Calculated properties

We ran r²SCAN on V substituting for Si at the 90° Si-core basal Shockley partial in SiC (space group No. 186) (4H polytype, Burgers vector 1/3⟨1-100⟩, line along ⟨11-20⟩, glide plane (0001), core structure: glide set, with the single-period reconstruction, one defect per 12.3 Å of line) and found that its shortest interatomic distance to V at the core in charge state 0 is 1.90 Å, its q_Löwdin(V) at the dislocation core, defect charge q = 0 is 1.01 e, its Hirshfeld-projected atomic moment of vanadium at the dislocation core for defect charge 0 is 1.02 Bohr magnetons, its core-centre distance of the minimum-energy site, charge 0 is 1.1 Å and its ΔV/V (Voronoi) of its most favorable site in the clean core (q = 0) is 10.5 %.

When interstitial V at the Lomer edge dislocation in Si (space group Fd-3m) (Burgers vector 1/2⟨110⟩, line along ⟨110⟩, glide plane (001), core structure: 5/7 ring, one defect per 15.4 Å of line) is calculated with r²SCAN (remark: the crystal between the cell's cores is strongly sheared), the nearest-neighbor distance of V in bulk, q = +1 is 2.47 Å, the Löwdin partial charge of V in the bulk for the +1 charge state is 0.61 e and the Hirshfeld moment on the V atom in the bulk crystal (q = +1) is 2.41 Bohr magnetons.